DFT results

| Crystal | Case | Theory | Remark | Result |
|---|---|---|---|---|
| the aqueous equilibrium [Al(NO3)(H2O)5]²⁺ ⇌ [Al(NO3)(OH)(H2O)4]⁺ + H⁺ | ligand, in any protonation state: nitrate | r2SCAN-D4/SMD//B3LYP-D4 with 12 explicit outer waters | the same calculation in ωB97M-V/SMD missed its lab check; the method's mean absolute error on like measurements is 2.6 log units | acidity constant pK_a at 25 °C 2.9 |
| the aqueous equilibrium [Mn(NH3)(H2O)5]³⁺ ⇌ [Mn(NH3)(OH)(H2O)4]²⁺ + H⁺ | - | ωB97M-V/SMD//B3LYP-D4 with 12 explicit outer waters | this method missed its lab check; the method's mean absolute error on like measurements is 1.6 log units; a structure keeps a stray imaginary mode | acidity constant pK_a at 25 °C 0.0; ΔG°_rxn(25 °C) 0.1 kJ mol⁻¹ |
| dissociation of aqueous [ReO2(O2)(OH)(H2O)] into [ReO3(O2)]⁻, H⁺ and H2O | ligand, in any protonation state: peroxide | ωB97M-V/C-PCM//B3LYP-D4 with no outer waters and a literature proton hydration energy | the same calculation in ωB97M-V/SMD missed its lab check | acidity constant pK_a at 25 °C -9.3 |
| aqueous deprotonation reaction [VOCl(OH)(H2O)3]⁺ → [VO2Cl(H2O)3] + H⁺ | - | ωB97M-V/C-PCM//B3LYP-D4 with no outer waters and a literature proton hydration energy | the same calculation in ωB97M-V/SMD missed its lab check | acidity constant pK_a at 25 °C -10.5 |
| acid dissociation [WO2(C3H3O4)(OH)(H2O)] ⇌ [WO2(C3H2O4)(OH)(H2O)]⁻ + H⁺ in water | ligand, in any protonation state: malonate | ωB97M-V/SMD//B3LYP-D4 with no outer waters and a literature proton hydration energy | this method missed its lab check; the method's mean absolute error on like measurements is 4.1 log units | acidity constant pK_a at 25 °C -3.7; ΔG°_rxn(25 °C) -21.0 kJ mol⁻¹ |
| H⁺ release in aqueous medium ([GeCl(OH)3] + H2O ⇄ [GeCl(OH)4]⁻ + H⁺) | - | r2SCAN-D4/SMD//B3LYP-D4 with no outer waters and a literature proton hydration energy | the same calculation in ωB97M-V/SMD missed its lab check; the method's mean absolute error on like measurements is 4.0 log units | acidity constant pK_a at 25 °C 3.6 |
| dissociation of [Fe(C2H3N3)(H2O)5]³⁺ into [Fe(C2H3N3)(OH)(H2O)4]²⁺ and H⁺ in water | ligand, in any protonation state: 1,2,4-triazole | r2SCAN-D4/SMD//B3LYP-D4 with no outer waters and a literature proton hydration energy | the same calculation in ωB97M-V/SMD missed its lab check; the method's mean absolute error on like measurements is 4.0 log units | acidity constant pK_a at 25 °C -7.7 |
| acid dissociation [Sn(HO2)(OH)3(H2O)2] ⇌ [Sn(HO2)(OH)4(H2O)]⁻ + H⁺ in water | ligand, in any protonation state: peroxide | ωB97M-V/SMD//B3LYP-D4 with no outer waters and a literature proton hydration energy | this method missed its lab check; the method's mean absolute error on like measurements is 4.1 log units | acidity constant pK_a at 25 °C 2.9; ΔG°_rxn(25 °C) 16.3 kJ mol⁻¹ |
| the aqueous equilibrium [MoO2(H3SiO4)(OH)(H2O)2] ⇌ [MoO3(H3SiO4)]⁻ + 2 H2O + H⁺ | ligand, in any protonation state: silicate | r2SCAN-D4/SMD//B3LYP-D4 with no outer waters and a literature proton hydration energy | the same calculation in ωB97M-V/SMD missed its lab check; the method's mean absolute error on like measurements is 4.0 log units | acidity constant pK_a at 25 °C -1.9 |
| aqueous equilibrium [PO3(OH)]²⁻ ⇌ [PO4]³⁻ + H⁺ | - | r2SCAN-D4/SMD//B3LYP-D4 with 12 explicit outer waters | the same calculation in ωB97M-V/SMD missed its lab check; the method's mean absolute error on like measurements is 2.6 log units | acidity constant pK_a at 25 °C 9.0 |
| reaction [Al(C10H12N2O8)]⁻ + H2O ⇌ [Al(C10H12N2O8)(OH)]²⁻ + H⁺ in aqueous solution | ligand, in any protonation state: ethylenediaminetetraacetate | PBE0-D3(BJ)/SMD//B3LYP-D4 with 12 explicit outer waters | the same calculation in ωB97M-V/SMD missed its lab check; the method's mean absolute error on like measurements is 2.2 log units | acidity constant pK_a at 25 °C 7.1 |
| H⁺ release in aqueous medium ([B(OH)3] + H2O ⇄ [B(OH)4]⁻ + H⁺) | - | ωB97M-V/SMD//B3LYP-D4 with 12 explicit outer waters plus a DLPNO-CCSD(T) correction found without them | the same calculation in ωB97M-V/SMD missed its lab check; the method's mean absolute error on like measurements is 1.9 log units | acidity constant pK_a at 25 °C 8.4 |